formula & symmetry & case & theory & remark & ΔE_sub [eV] \\
\hline
trigonal LiMn3S4F2 & P-3m1, no. 164 & Sn atom occupying a Mn lattice site (next to 3 F and 3 S), on 1 of 9 sublattice sites & r²SCAN & doubtful: it includes the strain energy of another functional's geometry & 1.50 \\
orthorhombic CaZr2TeO8 & Cmmm, no. 65 & Cl atom occupying an O lattice site (next to 1 Ca, 1 Te and 1 Zr), on 1 of 16 sublattice sites & PBEsol & - & 2.48 \\
hexagonal NaTlO2 & P6_3/mmc, no. 194 & Pb atom occupying a Na lattice site, on 1 of 8 sublattice sites & r2SCAN+rVV10+SOC & doubtful & 2.08 \\
trigonal Ti3Ta4VC4 & P3m1, no. 156 & Nb atom occupying a Ti lattice site (site 1 of 3), on 1 of 12 sublattice sites & r2SCAN+SOC & doubtful: it includes the strain energy of another functional's geometry & 0.08 \\
hexagonal Sc3Ni2In4 & P-6, no. 174 & Ga atom occupying an In lattice site (11-fold site), on 1 of 12 sublattice sites & PBEsol & - & -0.37 \\
rhombohedral Ca2Ni6GeC & R-3m, no. 166 & Ag atom occupying a Ni lattice site, on 1 of 24 sublattice sites & LDA & doubtful: it includes the strain energy of another functional's geometry & 1.14 \\
SrRuGe3 & I4mm & Os substituting for Ru, 1 in 5 & PBEsol & - & 0.58 \\
tetragonal ScTiAg4 & P4/mmm, no. 123 & Pt atom occupying an Ag lattice site (next to 5 Ag, 4 Sc and 1 Ti), on 1 of 16 sublattice sites & LDA & doubtful: it includes the strain energy of another functional's geometry & -1.55 \\
C15 NbCo2 & - & Be atom occupying a Co lattice site, on 1 of 16 sublattice sites & SevenNet-l3i5 (machine-learned potential) & - & -0.46 \\
enargite-type Cu3SbS4 & - & Na atom occupying a Sb lattice site, on 1 of 4 sublattice sites & MACE-MPA-0 (machine-learned potential) & - & -0.34 \\
monoclinic Ag2HgGeSSe3 & Cm, no. 8 & Ga atom occupying a Ge lattice site, on 1 of 4 sublattice sites & HSE06 & doubtful: it includes the strain energy of another functional's geometry & -0.15 \\
cubic ordered Hf0.5Zr0.5Cr2 & F-43m, no. 216 & vanadium atom occupying a Cr lattice site, on 1 of 16 sublattice sites & PBEsol & - & 0.06 \\